Computed values

Compound & Symmetry & System & Method & Remark & Result \\
\hline
hydroxylated monoclinic ZrO2(-111), with 4.5 bridging OH per nm² & - & surface Zr atom (bonded to 6 O, and to O of the adsorbate; 1.8 Å below the adsorbate-free surface's top heavy atom) beside the adsorbed product of the step O-Zr(C5H5)(NMe2)2* + O3 → O-Zr(C5H5)(NMe2)(NMeCH2-OOOH)* (earlier: ZrCp(NMe2)3 binds at O-H and loses NMe2 as HNMe2), coverage 0.75 per nm² & PBEsol ΔSCF on r2SCAN+rVV10 geometries & its lab check passed, but had no case like this; its calibration, in a metal, may not carry over; the product may have lower forms; less sure for a transition metal in a compound & E_B(Zr 3d5/2) (adsorbate-free surface E_vac = 0, calibrated to one experimental line) 186.00 eV \\
amorphous Ga2O3 (a-Ga2O3) & - & Ga atom (bonded to 5 O; 3.11 Å from the defect) at an O vacancy holding one H (charge +1; as H on metal; the missing O was bonded to 3 Ga; nearest metals Ga at 1.6 Å, Ga at 2.8 Å, Ga at 3.0 Å, Ga at 3.1 Å and Ga at 3.3 Å) & LAK on r2SCAN geometries & such values missed their lab check; a learned potential made the glass & C_Q (e²qQ/h) of ⁷¹Ga -16.8 MHz \\
gas-phase dissociation MnCp(CO)2(OH2) → MnCp(CO)(OH2) + CO & - & - & ωB97M-V//ωB97X-D3(BJ) & not checked against measurements; a ground state's spin is unsure & bond dissociation energy (BDE) at 0 K 1.17 eV \\
clean W(110) + 7.1 O/nm² & - & recoil ejection of W from the surface, kick along the outward normal to the W atom, which has 10 W-W and 2 W-O bonds to the surface and lies 1.15 Å below the highest atom, 0.85 nm² cell at 0 K, one trajectory after a recoil of 14.09 eV & r2SCAN molecular dynamics & - & out-of-plane kinetic energy of the tungsten atom at 14.88 fs 12.01 eV; out-of-plane kinetic energy of the tungsten atom at 28.01 fs 10.12 eV; out-of-plane kinetic energy of the tungsten atom at 45.08 fs 8.65 eV; out-of-plane kinetic energy of the tungsten atom at 63.06 fs 6.93 eV; out-of-plane kinetic energy of the tungsten atom at 81.06 fs 5.28 eV; out-of-plane kinetic energy of the tungsten atom at 105.05 fs 3.01 eV \\
amorphous In2O3 (a-In2O3) & - & In atom (bonded to 5 O; 2.57 Å from the defect) at interstitial H (charge +1; as a hydroxyl; nearest metals In at 2.6 Å, In at 2.6 Å, In at 2.6 Å, In at 2.7 Å and In at 2.8 Å) & LAK on r2SCAN geometries & such values missed their lab check, which had only other elements; a learned potential made the glass & ¹¹⁵In quadrupolar coupling constant C_Q -133 MHz \\
amorphous In-Ga-Zn oxide (In:Ga:Zn = 2:3:1) & - & O atom (bonded to 2 Ga and 1 Zn; 3.40 Å from the defect) at an O vacancy (charge 0; the missing O was bonded to 3 In and 1 Ga; nearest metals In at 1.7 Å, In at 2.3 Å, Ga at 2.5 Å, Ga at 2.8 Å and In at 2.8 Å) & DFT (r2SCAN) & such values missed their lab check; a learned potential made the glass & ¹⁷O quadrupole coupling constant (C_Q) 5.46 MHz; EFG asymmetry parameter η 0.69 \\
hydroxylated (101) face of α-cristobalite SiO2 with 4.9 OH nm⁻² present as single silanols & - & band of the O-H stretch of OH bonded to Hf (one mode per cell) at the reacting site after the step Hf-O-H* + ZnEt2 → Hf-O-ZnEt* + C2H6 (earlier: HfCl4 binds at O-H and loses Cl as HCl, then H2O replaces the grafted group's Cl with OH, releasing HCl (three times)), 1.6 nm² cell & DFT-PBEsol & such values missed their lab check in r2SCAN+rVV10; another conformer than in r2SCAN+rVV10; the product may have lower forms & harmonic vibrational frequency 3750 1/cm \\
single germanium vacancy near the boundary between SiO2 and (110) Si0.75Ge0.25 pseudomorphically strained to silicon & - & 2.8 Å into the Si0.75Ge0.25 from interface 1, at a site bonded to 4 Si & hybrid DFT (HSE06) & one site in one model & net spin polarization N↑ − N↓ in charge state 0 0.00 μ_B; shortest Si-Si distance across the vacancy in charge state 0 2.53 Å \\
atomic F adsorbed on Si-terminated MnP-type RhSi(011) (axes b < a < c) precovered with 7.6 F per nm² & - & 1.58 nm² cell & rev-vdW-DF2 & this method missed its lab check on clean surfaces; the surface itself rearranges; the layer rearranges into a higher form than its reference, and a lower one may exist; an adsorbed state may be short-lived; the search may have missed a lower arrangement of the layer & ΔE_ads (negative for stable adsorption) -4.97 eV; weakening of adsorption relative to the clean surface (positive if weaker) 0.52 eV \\
second intermediate in the aqueous oxidation of the Si-Si bond of SiF3-SiH2PH2 (a cluster model of phosphorus-doped silicon) by H2O2 & - & 3 further explicit waters, etchant at 1 mol/L, multistep oxidation; at this point: adduct & B3LYP-D4/C-PCM & - & internuclear distance of the scissile Si–Si bond to the leaving group 2.364 Å; Si-O bond length (entering group) 1.775 Å; angle between the newly formed bond and the leaving-group bond 87 deg \\
reaction AlCpCl* → Al(Cp)* + Cl* on Al/Ru-terminated RuAl(110) & - & - & r2SCAN+rVV10//rev-vdW-DF2 & this method puts whole depositions too far uphill; an adsorbate's ring lies on the surface, and has nearly left its metal; the slab's lower magnetic state isn't used & reaction energy with each species adsorbed separately 0.45 eV \\
cubic tantalum monocarbide & Fm-3m, cubic & scandium diffusing by the vacancy mechanism, on Ta's site, paired with a vacancy of Ta & optB86b-vdW on r2SCAN geometries & the same calculation in r2SCAN missed its lab check; a saddle isn't fully relaxed & diffusion activation energy at constant vacancy concentration 5.79 eV \\
HfZrO4 & Cmmm & interstitial Pd & DFT (r2SCAN) & the spin is unsure; a lower state may be missing & local magnetic moment on the Pd atom in charge state +3, within its PAW sphere 0.57 μ_B; local magnetic moment on the Pd atom in charge state +1, within its PAW sphere 0.65 μ_B \\
reaction chd* → cyclo[CH2CHCHCHCHCH]* + H* on Ir(111) precovered with 1.9 hfac per nm² & - & 1.61 nm² cell, chd: 1,3-cyclohexadiene, hfac: hexafluoroacetylacetonate & optB88-vdW//rev-vdW-DF2 & the same calculation in rev-vdW-DF2 missed its lab check on clean surfaces' barriers; the clean surface's cell may differ in width & coverage-induced shift of the transition-state energy from its clean-surface value, both relative to the gas phase -0.10 eV \\
Al4Sb3As & P-43m & interstitial P, an ordered alloy & r2SCAN+rVV10 with HSE06 band edges & a lower state may be missing; the guest may have taken a host atom's site; a charge may not be stable; a further charge may be stable & highest thermodynamically stable charge state 3 e \\
hexagonal tantalum mononitride & P-6m2, hexagonal & interstitial iridium & PBEsol on r2SCAN geometries & not checked against measurements; it pushes an atom of N off its site & heat of solution of Ir from bulk iridium 12.38 eV \\
the reaction ZrCp2* → Zr(Cp)* + (Cp)* on Al-terminated D023-ZrAl3(110) & - & - & harmonic transition-state theory on rev-vdW-DF2 & this method missed its lab check on barriers; the saddle is mainly another motion than the bond's breaking & log10 of the forward rate constant in s⁻¹ at 200 °C 9.6; log10 of the forward rate constant in s⁻¹ at 300 °C 10.2; log10 of the forward rate constant in s⁻¹ at 400 °C 10.7; log₁₀(k_−1/s⁻¹), reverse step, per site with θ = 1 for each reacting adsorbate, T = 300 °C 5.9 \\
gaseous InCl(OH2) & - & name: aquachloroindium & binary-encounter-Bethe (BEB) theory on G0W0 levels//ωB97X-D3(BJ) & not checked against measurements & incident electron energy at maximum ionization cross section 72 eV \\
hexagonal lanthanum(III) oxide & - & tin dopant on a lanthanum site, charge -2, spin 1/2, about C1 symmetry, nucleus: O with 1 Sn at 2.31 Å and 3 La at 2.31 to 2.45 Å, 2.31 Å from the atom with the most spin, mean of 2 alike & hybrid DFT (HSE06) & this charge is never the stable one & p-orbital spin population in the atom's PAW sphere 0.045 electrons \\
InSb (F-43m) with Si on 6.25% of the Sb sites (9.0×10²⁰ cm⁻³) & - & periodic array of neutral dopants, at the undoped r2SCAN+rVV10 lattice, no spin-orbit coupling & DFT (r2SCAN) & not checked against measurements & zone-folding-corrected Fermi velocity ratio v_F(doped)/v_F(undoped band) 1; Fermi-surface spectral weight of the unfolded band 97 %; Si character of the band at the Fermi surface 3.4 %; contribution of the replaced host atom to the band at the Fermi surface before doping 4.9 % \\
amorphous HfO2 between Ti3AlC(001) electrodes & - & O atom (bonded to 3 Hf at 2.03 to 2.27 Å and 1 La at 2.28 Å; bonded to the added La; 3.4 Å into the amorphous HfO2 from the electrode's outer plane) at La on Hf's site (2.7 Å into the amorphous HfO2 from the electrode's outer plane) in a stack & LAK ΔSCF on r2SCAN geometries & atoms' shifts narrowly missed their lab check; one small model of the interface; the stack's own moments are left out & XPS binding-energy shift of O 1s from the same atom's defect-free value -0.26 eV \\
W diffusion along the Σ7 (21-30)[0001] symmetric tilt grain boundary in hcp Ru & - & - & DFT (r2SCAN) & this method missed its lab check & W_Ru–V_Ru pair migration barrier along [0001] 1.49 eV; W_Ru–V_Ru pair migration barrier along [4-510] 2.48 eV; barrier to tungsten migration by an interstitial or interstitialcy mechanism along [0001] 1.38 eV \\
oxygen vacancy near the interface between amorphous Al2O3 and ZnO(11-20) & - & 3.8 Å into the ZnO from interface 1, at a site bonded to 4 Zn & hybrid DFT (HSE06) & one site in one model; this method missed its lab check; includes rebonding & mass-weighted structural difference between the equilibrium geometries in charge states +2 and 0 12.7 amu^½ Å \\
NbC & Fm-3m & Cl migration by the interstitial mechanism, at rest Cl takes a site of C and pushes that atom out & RPBE on rescaled r2SCAN geometries & not checked against measurements; the small cell strains the interstitial, raising its energy; the small cell strains the saddle, raising its energy; a lower path may have been missed; reaching this path from the most stable site may cost more & 3D migration energy barrier E_m without zero-point correction 3.96 eV; E_m for 3D diffusion (incl. r2SCAN ZPE) 3.96 eV \\